Calculated properties

Crystal & Symmetry & Case & Functional & Remark & Result \\
\hline
Al2BP2As & No. 119 & - & optB86b-vdW & - & direction-averaged hole mass m_h (harmonic mean) 0.296 m0 \\
ordered Sn0.5Ge0.5SSe & No. 11 & isolated sheet, number of layers: 1 & r²SCAN & - & direction-averaged hole mass m_h (harmonic mean) 0.528 m0 \\
ordered MoS1.5Te0.5 & No. 26 & - & r2SCAN+rVV10 & - & direction-averaged hole mass m_h (harmonic mean) 0.980 m0 \\
BiSb3Se8 & No. 1 & - & r2SCAN+D3(BJ) & doubtful & direction-averaged hole mass m_h (harmonic mean) 0.343 m0 \\
ordered In0.2Al0.8As0.6Sb0.4 & No. 5 & - & r²SCAN & - & direction-averaged hole mass m_h (harmonic mean) 0.217 m0 \\
B3PN2 & Cmcm & - & GFN1-xTB (tight binding) & - & direction-averaged hole mass m_h (harmonic mean) 0.405 m0; frequency of the highest optical mode at Γ in the computed cell 1114 cm-1 \\
LiCd2GaSe3S & Cm & - & PBEsol & - & direction-averaged hole mass m_h (harmonic mean) 0.362 m0; Voigt–Reuss–Hill shear modulus 16.67 GPa; VRH-averaged elastic modulus E 44.66 GPa; frequency of the highest optical mode at Γ in the computed cell 352.8 cm-1; ΔH_mix relative to LiCd2GaS4 (I-42m) and LiCd2GaSe4 (I-42m) 2.224 meV per atom; Poisson's ratio (Voigt–Reuss–Hill average) 0.339 \\
SnPt2Se6 & P-31m & sheet, 2 layers & r²SCAN & - & direction-averaged hole mass m_h (harmonic mean) 0.997 m0 \\
V2O5 & No. 14 & isolated sheet, number of layers: 1 & HSE06+D3(BJ) & doubtful & direction-averaged hole mass m_h (harmonic mean) 5.360 m0 \\
K2TlCl3 & Immm & - & HISS & doubtful & direction-averaged hole mass m_h (harmonic mean) 0.949 m0 \\
KBiSe2 & No. 160 & - & HLE16 & - & direction-averaged hole mass m_h (harmonic mean) 1.869 m0 \\
K2TlBr3 & No. 71 & - & LAK & doubtful & direction-averaged hole mass m_h (harmonic mean) 1.016 m0 \\
ZrSn2PtSe8 & No. 5 & isolated sheet, number of layers: 1 & BEEF-vdW & - & direction-averaged hole mass m_h (harmonic mean) 0.371 m0 \\
Hf2PtSe4Te2 & No. 8 & - & r2SCAN+D3(BJ) & - & direction-averaged hole mass m_h (harmonic mean) 0.246 m0 \\
IrI3 & No. 12 & - & HSE06 & - & direction-averaged hole mass m_h (harmonic mean) 1.554 m0 \\
SrCaSn & No. 216 & - & WC & doubtful & direction-averaged hole mass m_h (harmonic mean) 0.478 m0 \\
NaTaBr6 & No. 12 & - & LDA & doubtful & direction-averaged hole mass m_h (harmonic mean) 2.179 m0 \\
Al2TaNbO8 & P2 & - & TASK & - & direction-averaged hole mass m_h (harmonic mean) 1.689 m0; optical transition energy (median) 9.790 eV \\
IrSnSe & No. 14 & - & optB86b-vdW & - & direction-averaged hole mass m_h (harmonic mean) 0.331 m0 \\
La2YGa3N6 & No. 5 & - & PBEsol & - & direction-averaged hole mass m_h (harmonic mean) 1.551 m0; ΔH_mix relative to LaGaN2 (P3121) and YGaN2 (P3121) 2.742 meV per atom \\
Ca2HfThBr12 & No. 25 & - & rVV10 & - & direction-averaged hole mass m_h (harmonic mean) 0.999 m0; Voigt–Reuss–Hill shear modulus 11.78 GPa; VRH-averaged elastic modulus E 30.80 GPa; frequency of the highest optical mode at Γ in the computed cell 217.9 cm-1; ΔH_mix relative to CaThBr6 (Pmma) and CaHfBr6 (Pmma) 13.96 meV per atom; Poisson's ratio (Voigt–Reuss–Hill average) 0.308 \\
K2HfH6 & No. 189 & - & LDA & - & direction-averaged hole mass m_h (harmonic mean) 2.598 m0 \\
Sc2CF2 & No. 164 & - & LDA & doubtful & direction-averaged hole mass m_h (harmonic mean) 1.068 m0 \\
Mg4WTe3O16 & No. 5 & - & r²SCAN & doubtful & direction-averaged hole mass m_h (harmonic mean) 8.050 m0 \\
K4Ba4Hg4BiSb3 & P-43m & - & HSE06 & - & direction-averaged hole mass m_h (harmonic mean) 0.309 m0; ΔH_mix relative to KBaHgBi (F-43m) and KBaHgSb (F-43m) 0.119 meV per atom \\
MgZn4O5 & Immm & - & PBEsol & doubtful & direction-averaged hole mass m_h (harmonic mean) 1.015 m0 \\
Al2Sn4O11 & No. 2 & - & rev-vdW-DF2 & doubtful & direction-averaged hole mass m_h (harmonic mean) 3.636 m0 \\
CsCrSe2 & No. 166 & - & r²SCAN & doubtful & direction-averaged hole mass m_h (harmonic mean) 0.871 m0 \\
ordered Cs0.5Rb1.5NaAs & No. 156 & - & PBEsol & doubtful: the gap is so narrow that the bands may be inverted & direction-averaged hole mass m_h (harmonic mean) 0.889 m0 \\
In2GaP2As & No. 8 & - & r²SCAN & - & direction-averaged hole mass m_h (harmonic mean) 0.148 m0 \\
ordered BaPbHf1.5Zr0.5O6 & No. 115 & - & HSE06 & doubtful & direction-averaged hole mass m_h (harmonic mean) 1.517 m0 \\
Mg2Al2S2Se3 & No. 164 & - & rVV10 & - & direction-averaged hole mass m_h (harmonic mean) 0.531 m0; Voigt–Reuss–Hill shear modulus 21.98 GPa; VRH-averaged elastic modulus E 56.01 GPa; elastic stiffness coefficient c11 97.74 GPa; elastic stiffness coefficient c12 33.30 GPa \\